Computed values

Task: estimate the a mean-field microkinetic model on optB88-vdW//rev-vdW-DF2 (worse than guessing on published processes) result for thermal ALD of Rh on Rh(111) from Rh(acac)(CO)2, then HCHO (doses: 10 Pa for 2 s then 100 Pa for 10 s, with 5 s purges, acac: acetylacetonate) (remark: this model missed its lab check; the model has no sink for the precursor's carbon, so any that stays limits growth; saturation is unsure, as dense layers rebuild the surface; unlimited, CVD-like growth from an endless supply of gas, with solid C favoured).
Answer: net growth per cycle (GPC) of Rh at 200 °C 0.21 atoms/nm², net growth per cycle (GPC) of Rh at 300 °C 24 atoms/nm² and net growth per cycle (GPC) of Rh at 400 °C 510 atoms/nm²

Q: What does transition-state theory on ωB97M-V//r²SCAN+rVV10 give for PH3 adsorbed on dimerized (100) face of Si0.5Ge0.5 (2×1 reconstruction, every dimer atom singly H-terminated) (surface cell area 1.22 nm², p = 10 Pa) (remark: not checked against measurements; one random arrangement of the alloy)?
A: The log10 of the fractional coverage of physisorbed or chemisorbed intact molecules in equilibrium with the gas at 250 °C, not counting reactions is -7.8.

Q: What does ωB97X-D3(BJ) give for the ligand redistribution HfI4(g) + Al(CH3)2Cl(g) → HfClI3(g) + Al(CH3)2I(g)?
A: The new Hf–Cl bond length in the first product is 2.31 Å, the Mayer's bond order for the new hafnium-chlorine bond in the first-listed product is 1.20, the Hirshfeld atomic charge of hafnium in product 1 is 0.45 e, the d(Al–I) of the new bond in the second product is 2.47 Å, the Mayer's bond order for the new aluminum-iodine bond in the second-listed product is 1.13 and the q(Al) (Hirshfeld, second product) is 0.53 e.

Q: What does transition-state theory on r²SCAN+rVV10 give for bis(ethylbenzene)molybdenum adsorbed on a full inhibitor layer of butanal (bound by butanal → C4H7O* + ½ H2; 5.9 per nm²) on clean Mo(110) surface (surface cell area 1.54 nm², p = 10 Pa) (remark: not checked against measurements; with estimated vibrations)?
A: The log10 of the fractional coverage of physisorbed or chemisorbed intact molecules in equilibrium with the gas at 250 °C, not counting reactions is -9.0.

Task: estimate the r²SCAN on PBEsol geometries result for random vacancies on the Si sublattice of MoSi2 (I4/mmm, no. 139) (concentration 9% on the silicon sublattice, 5.8 per 100 sites overall).
Answer: density of states at the Fermi level 0.43 states/(eV atom)

Task: estimate the CCSD(T)//ωB97X-D3(BJ) result for the gas-phase DEA channel PH2(NH2) + e⁻ → PH2 + NH2⁻ (remark: not checked against measurements).
Answer: thermochemical onset at 0 K 2.44 eV

Q: What does detailed balance with unit sticking on r²SCAN+rVV10//rev-vdW-DF2 give for AlH2(CH2CHCH2) adsorbed on Al/Co-terminated CoAl(110) (remark: the same calculation in rev-vdW-DF2 missed its lab check on binding energies; some starts fell apart, so it may be short-lived; the slab's lower magnetic state isn't used)?
A: The log10(k_des/s⁻¹) at 200 °C is -25.8, the log10(k_des/s⁻¹) at 300 °C is -18.4 and the log10(k_des/s⁻¹) at 400 °C is -13.3.

Q: What does r²SCAN-D4//ωB97X-D3(BJ) give for the gas-phase dissociation AsCl2(OtBu) → AsCl2 + OtBu (remark: not checked against measurements)?
A: The BDE at 0 K is 2.94 eV.